| compound | symmetry | case | theory | result |
|---|---|---|---|---|
| MnK3Cs3Cl8 | R-3m, No. 166 | - | r2SCAN+U+rVV10 | nearest neighbours (Mn–Cl) 2.60 Å; nearest neighbours (K–Cl) 3.08 Å; nearest neighbours (Cs–Cl) 3.38 Å |
| La3RuIn | P63/mmc | 99Ru Mössbauer spectrum | r²SCAN | isomer shift against Ru metal (Ru) 0.24 mm/s; quadrupole coupling (Ru) -1.27 mm/s; field gradient Vzz (Ru) -16.4 ×10²¹ V/m²; field gradient's asymmetry (Ru) 0.00 |
| Ga2Ca3 | C2/c, No. 15 | - | r²SCAN | interband ε2 (0.5 eV) 34; interband ε2 (0.75 eV) 31; interband ε2 (1 eV) 23; interband ε2 (1.25 eV) 30; interband ε2 (1.5 eV) 31; interband ε2 (2 eV) 13 |
| Zn4AuMg | F-43m, No. 216 | - | r²SCAN | absorption of a small sphere in water (400 to 700 nm) 7.3 μm²/μm³; absorption of a small sphere in water (700 to 1350 nm) 2.6 μm²/μm³ |
| CaZn4Si3 | P4/mmm | - | r²SCAN | states at the Fermi level 0.16 per eV per atom |
| Ir2Hf3Y | Pmc2_1, No. 26 | - | r²SCAN | states at Fermi level with spin-orbit coupling 0.76 per eV per atom; cohesive energy with spin-orbit coupling 6.64 eV/atom |
| Co2Sc2Ge | Immm, No. 71 | - | r²SCAN | volume 15.8 Å³/atom |
| Ru3LuO9 | P2_1/m, No. 11 | - | r²SCAN | field gradient Vzz (Lu) -5.39 ×10²¹ V/m²; field gradient's asymmetry (Lu) 0.78; quadrupole coupling size (Lu) 455 MHz; highest NQR line (Lu) 91.1 MHz |